First-principles data

Ag5PS4Cl2 [Amm2, orthorhombic] by r2SCAN shifted to the HSE06 gap -> a-axis refractive index at 589 nm 2.45, refractive index along the b axis at 589 nm 2.53, real part of the refractive index for E ∥ c at 589 nm 2.42
Pr3(BO3)2Cl3 [P6_3/m, hexagonal] by r2SCAN shifted to the HSE06 gap -> ordinary index no at 589 nm (E ⊥ c) 1.94, real part of the refractive index for E ∥ c at 589 nm 1.90
CsKTiSeS2 [C2/m, monoclinic] by r2SCAN+rVV10 shifted to the HSE06 gap -> refractive index along the b axis at 589 nm 2.06, n(589 nm) at 5° from c 2.29, refractive index n for 589 nm light polarised nearly normal to the b–c plane 2.33
BiSb3Te6 [R3m, rhombohedral] by r2SCAN+rVV10 shifted to the HSE06 gap -> ordinary index no at 589 nm (E ⊥ c) 5.51, real part of the refractive index for E ∥ c at 589 nm 7.29
Cs3Tl(SO4)2 [P-3m1, trigonal] by r2SCAN shifted to the HSE06 gap -> ordinary index no at 589 nm (E ⊥ c) 1.67, real part of the refractive index for E ∥ c at 589 nm 1.68
CoTa2S6 [C2/m, monoclinic] by r2SCAN+rVV10 shifted to the HSE06 gap -> principal refractive index at 589 nm (17° from b) 2.75, n (λ = 589 nm, E at 11° to a) 3.21, n(589 nm) at 40° from c 3.69
C12H12N8NiO [P-1, triclinic] by r2SCAN+rVV10 shifted to the HSE06 gap -> n(589 nm) at 27° from c 1.60, n (λ = 589 nm, E at 25° to a) 1.69, principal refractive index at 589 nm (39° from b) 1.77
CaCoAs2O7 [P2_1/c, monoclinic] by r2SCAN+U shifted to the HSE06 gap -> n(589 nm) at 44° from c 1.78, refractive index along the b axis at 589 nm 1.82, n (λ = 589 nm, E at 22° to a) 1.82